DFT results

## MgHg₄SeTe₄ (Imm2, no. 44), at 1 GPa
r2SCAN results
longest distance from Hg to its first shell of neighbours: 2.823 Å
change in volume: -2.286 %

## MgHg2Te3 (Imm2), at 2 GPa
HSE06 results
longest distance from Hg to its first shell of neighbours: 2.806 Å
change in volume: -4.489 %

## HgPtCl₆ (C2/m, no. 12), -1.5% uniaxial strain along [001]
HSE06+D3 results
longest distance from Hg to its first shell of neighbours: 2.896 Å
mean transverse strain: 0.442 %

## MgHgBeS₃ (Imm2, no. 44), -1.5% biaxial strain in the (001) plane
HSE06 results
longest distance from Hg to its first shell of neighbours: 2.531 Å
strain normal to the (001) plane: 1.643 %

## Mg2Cd2HgTe5 (Imm2), -0.8% biaxial strain in the (100) plane
r2SCAN results
longest distance from Hg to its first shell of neighbours: 2.845 Å
strain normal to the (100) plane: 0.727 %

## HgGaAlS3Se (P1)
r2SCAN results
longest distance from Hg to its first shell of neighbours: 2.638 Å

## HgZnSeS (Cc), +2.4% uniaxial strain along [010]
HSE06 results
longest distance from Hg to its first shell of neighbours: 2.668 Å
mean transverse strain: -0.782 %

## HgCd₃O₄ (Pmmm, no. 47), +1.5% uniaxial strain along [010]
r2SCAN results
longest distance from Hg to its first shell of neighbours: 2.420 Å
mean transverse strain: -0.546 %

## Zn₃HgW₂O₈ (P1, no. 1), -2.4% uniaxial strain along [001]
r2SCAN results
longest distance from Hg to its first shell of neighbours: 2.434 Å
mean transverse strain: 0.604 %

## Cd3Hg2S4Te (Imm2), +3% biaxial strain in the (100) plane
r2SCAN results
longest distance from Hg to its first shell of neighbours: 2.829 Å
strain normal to the (100) plane: -2.770 %

## Cd₂MgHg₂ZnS₆ (Cm, no. 8), -1% biaxial strain in the (001) plane
r2SCAN results
longest distance from Hg to its first shell of neighbours: 2.577 Å
strain normal to the (001) plane: 1.166 %

## montroydite (HgO) (Pnma), -2% biaxial strain in the (001) plane
HSE06+D3 results
longest distance from Hg to its first shell of neighbours: 2.033 Å
strain normal to the (001) plane: 1.971 %